First-principles data

Within r²SCAN+rVV10, Cs4Bi2O5 [Cmcm, #63] is found to have a crystal density of 5.87 g/cm3, a decomposition energy ΔE_d (compound minus competing phases) of 56 meV per atom and a cohesive energy per atom of 3.52 eV atom⁻¹.

The (12-1) face of ZrAs2O7 [P2_1/c, #14] was studied in DFT (r2SCAN), where its valence band maximum below the vacuum level equals 7.90 eV.

NaCuIn2S4 [I-42m, #121] was studied in r²SCAN+rVV10, where its crystal density equals 3.96 g/cm3, its decomposition energy ΔE_d (compound minus competing phases) equals 71 meV per atom and its cohesive energy per atom equals 3.66 eV atom⁻¹.

Within r²SCAN+rVV10, LiCoP [P-62m, #189] is found to have a formation enthalpy of -0.55 eV atom⁻¹.

Within DD-r²SCANH with spin-orbit coupling, PbTi3O7 [P2_1/m, #11] is found to have a theoretical energy gap of 3.66 eV.

Within DFT (r2SCAN), CaTi4Sn3O12 [P-1] is found to have a magnetic moment of 0.00 μB/atom.

Mg2CdO3 [P-3m1, #164] was studied in HSE06 with spin-orbit coupling where it matters, over all directions, where its electron band mass equals 0.34 mₑ.

Within the study of doping limits (r²SCAN+rVV10, against HSE06's band edges), Sr7PbS8 [P4/mmm, #123] is found to have a VBM-referenced Fermi energy at the hole-doping limit of 0.11 eV and an upper limit of the Fermi level under n-type doping, measured down from the CBM of 0.61 eV.